Calculated properties

## SiO2 on Si(001) (model 2), Si atom (bonded to 1 H at 1.46 Å, 1 O at 1.66 Å and 2 Si at 2.37 to 2.38 Å; bonded to the added H; 2.6 Å into the Si from the interface) at a regular Si-Si bond with added H and NH2 (charge 0; 0.4 Å into the Si from the interface) in a stack
r²SCAN ΔSCF on HSE06 geometries results
remark: atoms' shifts narrowly missed their lab check; one small model of the interface; the frozen core made Si's shifts 12% too large in test molecules
XPS binding-energy shift of Si 2p from the same atom's defect-free value: -0.04 eV